Calculated properties

C-doped InSb (F-43m, 2.3×10²⁰ cm⁻³, 1.56% of Sb sites substituted) (periodic array of neutral dopants, at the undoped r2SCAN+rVV10 lattice, no spin-orbit coupling) was studied in LAK on r2SCAN geometries (remark: not checked against measurements), where its Fermi level below the valence band edge (undoped host with as many holes in rigid bands) equals 0.126 eV and its density of states at the Fermi level (undoped host with as many holes in rigid bands) equals 2.8e+21 per eV per cm³. the reactant complex of the gas-phase protolysis Ti(CH3)Cl3 + (CH3)3CNH2 → Ti((CH3)3CNH)Cl3 + CH4 (singlet) was studied in PBE0-D3(BJ)//ωB97X-D3(BJ) (remark: not checked against measurements), where its enthalpy at 298 K relative to the separated reactants equals -58.8 kJ/mol. Si-O bond breaking by H₃PO₄(aq) in SiO₂ modeled as a Si(OH)₂F-OSi(OH)₃ cluster (1 further explicit water, etchant at 1 mol/L, associative path) was studied in r2SCAN-D4/SMD//B3LYP-D4 (remark: this method missed its lab check; the change with temperature is unreliable), where its log10 of the Eyring rate per bond in s⁻¹ (80 °C, 1 mol/L of etchant) equals 3.7 and its log10 of the Eyring rate per bond in s⁻¹ (160 °C, 1 mol/L of etchant) equals 3.5. An O atom (bonded to 1 Ga and 2 Zn; 3.79 Å from the defect) at an O vacancy holding two H (charge +2; as one H on metal and a hydroxyl; the missing O was bonded to 2 Ga and 2 Zn; nearest metals Ga at 1.7 Å, Ga at 2.3 Å, Zn at 2.4 Å, Zn at 2.5 Å and Ga at 3.5 Å) in amorphous gallium zinc oxide with an atomic Ga:Zn ratio of 2:1 was studied in r2SCAN meta-GGA (remark: not checked against measurements; a learned potential made the glass; without the cell's charged background, about 0.2 eV higher per unit of positive charge; with the core hole its sign may differ), where its initial-state O 1s binding-energy shift (relative to its element's mean in the defect-free film) equals -0.09 eV and its initial-state O 1s binding-energy shift (relative to the same atom without the defect) equals 0.36 eV. Within r2SCAN+rVV10, the band of the antisymmetric C-H stretch of CH3 bonded to C (2 modes per cell) at the reacting site before the step Et* → CH2=CH2* + H* (earlier: Et is adsorbed alone) on clean (0001) surface of ruthenium (1.0 nm² cell) (remark: such values missed their lab check in r2SCAN+rVV10) is found to have a harmonic wavenumber (intensity-weighted mean) of 3073 cm-1, an anharmonic wavenumber (Morse estimate) of 2942 cm-1 and a harmonic wavenumber with D in place of H of 2273 cm-1. an extra Ag atom in organosilicate glass (SiCOH) with CH2 as a quarter of its bridges (charge +1, mean over cells' lowest sites) was studied in r2SCAN meta-GGA (remark: the glass is a bond-switching model), where its Bader charge of Ag equals 0.74 e and its net spin moment equals 0.0 μB. An O atom (bonded to 1 Ga and 2 Zn; 2.62 Å from the defect) at an O vacancy holding two H (charge 0; as two H on metals; the missing O was bonded to 1 Ga and 3 Zn; nearest metals Ga at 1.7 Å, Zn at 2.2 Å, Zn at 2.4 Å, Zn at 2.5 Å and Zn at 3.3 Å) in amorphous gallium zinc oxide with an atomic Ga:Zn ratio of 1:2 was studied in r2SCAN meta-GGA (remark: such values missed their lab check; a learned potential made the glass; includes a lasting rearrangement of the glass), where its quadrupole coupling C_Q of ¹⁷O equals 5.05 MHz and its field-gradient asymmetry η equals 0.19. Si₃H₈* + F* → SiH₃SiH₂SiH₂* + HF* at the Si-terminated (10-12) facet of NbSi₂ with 16.3 F per nm² already preadsorbed (1.53 nm² cell) was studied in optB88-vdW//rev-vdW-DF2 (remark: the same calculation in rev-vdW-DF2 missed its lab check on clean surfaces' barriers; the layer has a lower arrangement that the search missed; the surface itself rearranges; the layer rearranges into a lower form than its reference; may include a further rebuilding of the surface; it binds differently on the clean surface; the clean surface's value is doubtful), where its energy of the transition state less that on the clean surface, both relative to the gas equals 1.00 eV. Within r2SCAN with semicore states, an O atom (bonded to 3 In and 1 Zn at 2.09 to 2.46 Å) in amorphous indium zinc oxide with an atomic In:Zn ratio of 2:1 (defect-free, quenched sample 7) (remark: such values missed their lab check; a learned potential made the glass) is found to have a quadrupole coupling C_Q of ¹⁷O of 2.34 MHz. Within DD-PBE0 on HSE06 geometries, Ru_Ga in GaP (charge -1, spin 1, about C3v symmetry, nucleus: Ga with 4 P at 2.37 to 2.38 Å, 3.84 Å from the atom with the most spin, mean of 3 alike) (remark: the ground state is unsure) is found to have a net spin on the atom (in its Voronoi cell) of 0.021 electrons. Ca_Y in cubic Y₂O₃ (charge 0, spin 1/2, on the Y site with 6 O at a mean 2.28 Å, about C1 symmetry, nucleus: Y with 6 O at 2.22 to 2.31 Å, 2.3 Å from the atom with the most spin) was studied in r2SCAN on HSE06 geometries (remark: a lower, rearranged state exists; the isotropic part lacks core polarization), where its isotropic ⁸⁹Y hyperfine coupling a equals 7.09 MHz and its axial ⁸⁹Y hyperfine coupling b (A∥ = a + 2b) equals -0.34 MHz. The etch step (*Ge)2(*GeH)Ge(OH) + H2O(g) + NH3(g) → (*Ge)2Ge(OH)2 + *GeH2 + NH3(g) (H2O breaking the Ge-Ge dimer bond, with NH3 as the proton's relay) on (2×1) Ge(100) with one hydrogen atom chemisorbed on each atom of the surface dimers (1.28 nm² cell) was studied in r2SCAN+rVV10 (remark: this method missed its lab check on barriers; a higher saddle may lie on the way; other bonds change too; the saddle covers only part of the step), where its activation barrier (from the adsorbed state) equals 0.93 eV, its transition-state energy (relative to the separated reactants) equals -0.09 eV and its reverse barrier (from the adsorbed products) equals 0.68 eV.